When In2O3 (Ia-3) is measured, the band gap is 2.7 eV.
Task: estimate the DFT-HSE06 result for In2O3 (indium oxide) (Pnma).
Answer: computed band gap E_g 1.7 eV

Q: What does r²SCAN+rVV10, against HSE06's band edges give for H_i in Bi3O2Se3 (I4/mmm)?
A: The defect formation energy of interstitial hydrogen in the +1 charge state for E_F at the top of the valence band is 0.35 eV.

Task: estimate the r²SCANh result for CaGeN2 (I-42d).
Answer: computed smallest direct band-gap energy E_g,dir 4.09 eV, computed electronic band gap E_g with SOC included 4.09 eV, calculated density 4.47 g/cm^3 and energy relative to competing phases 9 meV per atom

Task: estimate the an optimally tuned hybrid (PBE-based) result for BiScO4 (P2/c).
Answer: tuned short-range Hartree–Fock exchange fraction 21.7 % and spatial spread of the Wannier orbital on which the hybrid functional is tuned 1.02 Å²

Task: estimate the DFT-r2SCAN result for Sc5SeS5 (C2/m).
Answer: E_form -2.1 eV atom⁻¹

Q: What does DFT-r2SCAN give for NaTaN2 (I-42d)?
A: The compression modulus is 72 GPa.

Task: estimate the DFT-r2SCAN result for SrWN3 (C2/c).
Answer: static dielectric constant for point-charge screening 15.2

Task: estimate the r²SCAN, without spin-orbit coupling, over all directions result for CuCd2InS4 (I-42m).
Answer: CBM effective mass 0.13 m_0

Task: estimate the the study of doping limits (r²SCAN+rVV10, against HSE06's band edges) result for CsHgScTe3 (Cmcm).
Answer: depth of the n-type pinning level below the bottom of the conduction band 0.65 eV and p-type pinning level E_pin − E_VBM -0.34 eV

Q: What does r²SCAN+rVV10 give for CdSnSbP (Cc)?
A: The volume per atom is 29 Å³ per atom.

Q: What does DFT-r2SCAN give for CaNb2Ir2 (I4/mmm)?
A: The volume per atom is 21 Å³ per atom.

In the lab, Na3AlP2 (Ibam) shows a density of 1.94 g/cm³ (orthorhombic, calculated from X-ray cell).
Q: What does DFT-r2SCAN give for Na3AlP2 (Ibam)?
A: The calculated density is 1.96 g/cm^3, the energy relative to competing phases is -67 meV per atom and the E_coh per atom is 2.92 eV atom⁻¹.

Task: estimate the DFT-r2SCAN result for LaAuSb2 (P4/nmm).
Answer: calculated density 9.07 g/cm^3, energy relative to competing phases 39 meV per atom, E_coh per atom 3.98 eV atom⁻¹ and DOS(E_F) 0.24 per eV per atom

Task: estimate the r²SCAN+rVV10 result for BaAg3Te3 (Immm).
Answer: compression modulus 34 GPa

Task: estimate the DFT-r2SCAN result for the (110) surface of Tm3Mg2Al (P4/mmm).
Answer: specific surface energy 1.1 J/m²

Q: What does DFT-r2SCAN give for the (110) surface plane of Heusler Ni2HfGa (remark: on (110), with the saddle 0.57 eV below the gas)?
A: The ΔE‡_diss from NH3(g) (r²SCAN) is 0.00 eV.

Q: What does a fit to the RPA's screening (on r²SCAN's bands) give for wurtzite aluminum nitride (P63mc)?
A: The screening parameter is 1.39 Å⁻¹.

Q: What does DFT-PBEsol give for the (105) surface plane of ThGa2 (I41/amd)?
A: The specific surface energy is 1.4 J/m².

Q: What does the study of a defect (r²SCAN, against HSE06's band edges) give for interstitial Na in Ru2Si3 (Pbcn)?
A: The defect formation energy for a midgap Fermi level, minimized over the allowed atomic chemical potentials is 3.00 eV and the formation energy of the interstitial with the Fermi level at midgap, referenced to the pure element is 3.00 eV.

Task: estimate the r²SCAN+rVV10 result for MgZn2Te2S (Imm2).
Answer: computed band gap E_g 2.2 eV

Task: estimate the DFT-r2SCAN result for the (10-12) surface plane of ZnHf4N3 (P63/mmc).
Answer: vacuum work function 3.2 eV

Q: What does r²SCAN+rVV10 give for ZrRh2Cu (P4/mmm)?
A: The magnetic moment per atom is 0.0 Bohr magnetons per atom.

Q: What does DFT-r2SCAN give for Er2Ni21B6 (Fm-3m)?
A: The calculated density is 9.23 g/cm^3, the energy relative to competing phases is 0 meV per atom and the DOS(E_F) is 0.51 per eV per atom.

Task: estimate the DFT-r2SCAN result for the (11-20) surface plane of MgZnSeS (P3m1) (remark: on (11−20), next to S and Zn).
Answer: kinetic barrier to dissociation of surface-bound H2 with the r2SCAN meta-GGA 1.37 eV, ΔE‡_diss from H2(g) (r²SCAN) 1.222 eV, r2SCAN energy of H2 fragments coadsorbed on neighboring sites 1.18 eV and r2SCAN saddle-point energy for H2 dissociation 1.22 eV